DFT results

r²SCAN run on YScRuRh in F-43m, cubic finished: Y 4d electron count per atom (filled states) = 2.1, centroid of the occupied Y 4d PDOS (EF = 0) = -2.31 eV, Sc 3d electron count per atom (filled states) = 1.7, centroid of the occupied Sc 3d PDOS (EF = 0) = -1.94 eV, Ru 4d electron count per atom (filled states) = 7.6, centroid of the occupied Ru 4d PDOS (EF = 0) = -1.65 eV
r²SCAN run on La6PdZn in I4/mmm, tetragonal finished: La 5d electron count per atom (filled states) = 2.3, centroid of the occupied La 5d PDOS (EF = 0) = -1.14 eV, La 4f electron count per atom (filled states) = 0.1, centroid of the occupied La 4f PDOS (EF = 0) = -0.89 eV, Pd 4d electron count per atom (filled states) = 9.2, centroid of the occupied Pd 4d PDOS (EF = 0) = -3.06 eV
r²SCAN run on Cu3Ag in C2/m, monoclinic finished: Cu 3d electron count per atom (filled states) = 9.8, centroid of the occupied Cu 3d PDOS (EF = 0) = -2.78 eV, Ag 4d electron count per atom (filled states) = 9.8, centroid of the occupied Ag 4d PDOS (EF = 0) = -5.35 eV
r²SCAN run on A15 Mo3Ga in Pm-3n, cubic finished: Mo 4d electron count per atom (filled states) = 5.2, centroid of the occupied Mo 4d PDOS (EF = 0) = -2.74 eV, Ga 4s electron count per atom (filled states) = 1.0, centroid of the occupied Ga 4s PDOS (EF = 0) = -7.75 eV, Ga 4p electron count per atom (filled states) = 2.3, centroid of the occupied Ga 4p PDOS (EF = 0) = -3.48 eV
r2SCAN+rVV10 run on 2H-MoTe2 in P63/mmc finished: Mo 4d electron count per atom (filled states) = 5.4, DOS-weighted average of E − E_VBM over occupied Mo 4d states = -2.31 eV, Te 5s electron count per atom (filled states) = 1.8, DOS-weighted average of E − E_VBM over occupied Te 5s states = -11.34 eV, Te 5p electron count per atom (filled states) = 4.1, DOS-weighted average of E − E_VBM over occupied Te 5p states = -3.09 eV
r²SCAN run on FeNi2Ir in P4/mmm, tetragonal finished: Fe 3d electron count per atom (filled states) = 6.5, centroid of the occupied Fe 3d PDOS (EF = 0) = -3.59 eV, Ni 3d electron count per atom (filled states) = 8.7, centroid of the occupied Ni 3d PDOS (EF = 0) = -2.29 eV, Ir 5d electron count per atom (filled states) = 8.2, centroid of the occupied Ir 5d PDOS (EF = 0) = -3.22 eV
r²SCAN run on TlV2O6 in C2/m finished: Tl 6s electron count per atom (filled states) = 1.2, centroid of the occupied Tl 6s PDOS (EF = 0) = -4.20 eV, Tl 6p electron count per atom (filled states) = 0.6, centroid of the occupied Tl 6p PDOS (EF = 0) = -4.90 eV, V 3d electron count per atom (filled states) = 2.9, centroid of the occupied V 3d PDOS (EF = 0) = -4.92 eV
r2SCAN+rVV10 run on YIn2Bi in P4/mmm, tetragonal finished: Bi 6s electron count per atom (filled states) = 1.7, centroid of the occupied Bi 6s PDOS (EF = 0) = -11.18 eV, Bi 6p electron count per atom (filled states) = 3.2, centroid of the occupied Bi 6p PDOS (EF = 0) = -3.32 eV